HSE06+D3 run on monoclinic NbOBr2 (space group C2/m, monoclinic) finished: computed smallest direct gap = 1.796 eV